Computed values

NiSb2O4 (space group P42/mbc) | r2SCAN+U+rVV10 | ρ 5.86 g cm⁻³ | decomposition energy (negative if stable) -24 meV/atom
SiSe (silicon monoselenide) (space group Pmna) | r2SCAN+rVV10 | ρ 3.35 g cm⁻³ | decomposition energy (negative if stable) 66 meV/atom | crystal binding energy relative to isolated atoms 4.07 eV/atom
B2 ZrRu | r2SCAN | ρ 9.22 g cm⁻³ | decomposition energy (negative if stable) -222 meV/atom | DOS at EF 0.24 per eV per atom
A15 Zr₃Sn | r2SCAN | ρ 7.28 g cm⁻³ | decomposition energy (negative if stable) 24 meV/atom | crystal binding energy relative to isolated atoms 5.48 eV/atom | DOS at EF 1.00 per eV per atom
Sb4Te2S (space group R-3m) | r2SCAN+rVV10 | ρ 6.04 g cm⁻³ | decomposition energy (negative if stable) 15 meV/atom | crystal binding energy relative to isolated atoms 2.88 eV/atom | DOS at EF 0.01 per eV per atom
Lu1 P3 Zn3 (space group P6₃/mmc) | r2SCAN | ρ 5.81 g cm⁻³ | decomposition energy (negative if stable) -4 meV/atom | crystal binding energy relative to isolated atoms 3.41 eV/atom
La1 Mg1 O6 Ru1 Sr1 (space group P2₁) | r2SCAN | ρ 6.07 g cm⁻³ | decomposition energy (negative if stable) -26 meV/atom | crystal binding energy relative to isolated atoms 5.77 eV/atom
orthorhombic scandium molybdate | r2SCAN | ρ 3.06 g cm⁻³ | decomposition energy (negative if stable) -67 meV/atom | crystal binding energy relative to isolated atoms 6.14 eV/atom
In2 Rh2 Th1 (space group Cmc2₁) | rev-vdW-DF2 | ρ 10.46 g cm⁻³ | decomposition energy (negative if stable) 22 meV/atom | DOS at EF 0.46 per eV per atom
Nb7 O9 Ra1 (space group P4/mmm) | r2SCAN | ρ 7.63 g cm⁻³ | decomposition energy (negative if stable) -1 meV/atom | crystal binding energy relative to isolated atoms 6.73 eV/atom | DOS at EF 0.20 per eV per atom
In1 Pt7 Sb2 (space group I4/mmm) | r2SCAN+rVV10 | ρ 16.04 g cm⁻³ | decomposition energy (negative if stable) 16 meV/atom | crystal binding energy relative to isolated atoms 5.48 eV/atom | DOS at EF 0.28 per eV per atom
Au1 Ba1 O2 (space group C2/m) | r2SCAN | ρ 8.41 g cm⁻³ | decomposition energy (negative if stable) 53 meV/atom | crystal binding energy relative to isolated atoms 4.39 eV/atom
SbAsSe3 (space group Pnma) | r2SCAN+rVV10 | ρ 5.57 g cm⁻³ | decomposition energy (negative if stable) 13 meV/atom | crystal binding energy relative to isolated atoms 2.98 eV/atom
C1 V2 Zn1 (space group P6₃/mmc) | r2SCAN | ρ 6.28 g cm⁻³ | decomposition energy (negative if stable) 3 meV/atom | DOS at EF 0.42 per eV per atom
Cu2 Ga2 Se3 Te1 (space group C2) | r2SCAN | ρ 5.67 g cm⁻³ | decomposition energy (negative if stable) 14 meV/atom | crystal binding energy relative to isolated atoms 3.42 eV/atom
Y3FeO6 (space group R-3) | r2SCAN+U | ρ 5.09 g cm⁻³
HgCd4 (space group I4/mmm) | r2SCAN | ρ 9.60 g cm⁻³ | decomposition energy (negative if stable) 5 meV/atom | crystal binding energy relative to isolated atoms 0.95 eV/atom | DOS at EF 0.29 per eV per atom
Ca1 Na1 O6 Ta1 Ti1 (space group Pc) | r2SCAN | ρ 5.64 g cm⁻³ | decomposition energy (negative if stable) 12 meV/atom | crystal binding energy relative to isolated atoms 6.45 eV/atom
Ca3 Se4 Sn1 (space group R3̄m) | r2SCAN | ρ 4.32 g cm⁻³ | decomposition energy (negative if stable) 36 meV/atom | crystal binding energy relative to isolated atoms 4.27 eV/atom
Nb5Sn (space group Cmmm) | r2SCAN | ρ 8.72 g cm⁻³ | decomposition energy (negative if stable) 28 meV/atom | crystal binding energy relative to isolated atoms 6.03 eV/atom | DOS at EF 0.82 per eV per atom
Ag1 As1 O3 (space group R3̄) | r2SCAN | ρ 6.43 g cm⁻³ | decomposition energy (negative if stable) -19 meV/atom | crystal binding energy relative to isolated atoms 3.84 eV/atom
Cu3Au-type TiIr₃ | r2SCAN | ρ 18.16 g cm⁻³ | decomposition energy (negative if stable) -106 meV/atom | crystal binding energy relative to isolated atoms 7.30 eV/atom | DOS at EF 0.67 per eV per atom
Fe3GaSi2 (space group P-3m1) | r2SCAN | ρ 7.66 g cm⁻³ | decomposition energy (negative if stable) 105 meV/atom | crystal binding energy relative to isolated atoms 4.48 eV/atom | DOS at EF 0.37 per eV per atom
Ga5 Pt3 Y2 (space group Cmc2₁) | r2SCAN | ρ 10.29 g cm⁻³ | decomposition energy (negative if stable) 3 meV/atom | crystal binding energy relative to isolated atoms 4.92 eV/atom | DOS at EF 0.40 per eV per atom